Calculated properties

When a (110) slab of ScTi2Ru3 (#123) (8.7 Å film) is calculated with r²SCAN+SOC (remark: doubtful), the electronic density of states near the Fermi level (within about 0.2 eV) is 0.723 states/eV per atom. We ran r²SCAN on a (110) slab of Pt3Au (#47) (6.9 Å film) (remark: doubtful) and found that its electronic density of states near the Fermi level (within about 0.2 eV) is 1.360 states/eV per atom. We ran r²SCAN on a (100) slab of ZrAu2 (#139) (5.3 Å film) and found that its avg. NN distance rNN is 2.785 Å, its distance between the top and bottom atomic planes of the slab is 3.491 Å and its closest atom–atom distance is 2.773 Å. We ran GGA-PBEsol on CoNi5 (P2/m) and found that its magnetic moment per atom is 0.79 μB per atom. We ran GGA-PBEsol on a (10-10) slab of tin ditelluride (#164) (11.1 Å film) and found that its work function is 4.67 eV. When a neutral zinc vacancy in BaAuZn2Ge (#107) (25-atom cell) is calculated with GGA-PBEsol, the electronic density of states near the Fermi level (within about 0.4 eV) is 0.377 states/eV per atom. When Pb substituting for Al in Ba2Al (I4/mmm) (1 in 9) is calculated with r²SCAN+SOC, the electronic density of states near the Fermi level (within about 0.4 eV) is 0.835 states/eV per atom. We ran mBEEF on an aluminum dopant on an indium site in Ba5InSi2 (#69) (1 in 4) (remark: doubtful: it includes the strain energy of another functional's geometry) and found that its ΔE_sub is 0.88 eV. We ran mBEEF on Zn2PBr (I-42d) and found that its enthalpy of formation is -0.53 eV per atom. When Sn3SiGe2N8 (#8) is calculated with GLLB-SC, the CBM effective mass is 0.18 m_e. We ran r²SCAN on Hf2CoN2 (#139) and found that its elastic constant C33 is 532.4 GPa, its elastic constant C44 is 125.8 GPa, its Poisson's ratio νH in the Hill approximation is 0.244, its longitudinal sound speed in the polycrystalline material is 6.177 km s⁻¹, its polycrystalline transverse sound velocity is 3.594 km s⁻¹ and its Debye characteristic temperature from elastic data is 524.9 K. We ran HSE on AgZn4 (#12) and found that its electronic density of states near the Fermi level (within about 0.2 eV) is 0.221 states/eV per atom. We ran r²SCAN+SOC on a scandium dopant on a platinum site in orthorhombic platinum monosilicide (#62) (1 in 16) and found that its ΔE_sub is 0.46 eV. We ran GGA-PBEsol on a (11-20) slab of HgPbO3 (#148) (5.8 Å film) and found that its EA is 6.12 eV. We ran GGA-PBEsol on a neutral copper interstitial in Ga2Al4N3P3 (#156) (48-atom cell, from the pure elements) (remark: doubtful) and found that its E_f is 1.74 eV. When Tl2MnBr6 (#225) is calculated with GGA-PBEsol, the bulk modulus K is 21 GPa.